First-principles data

At the GFN1-xTB (tight binding) level, wurtzite SiC (B4-type starting model) shows an energy relative to the P3m1 structure of -469.2 meV/atom.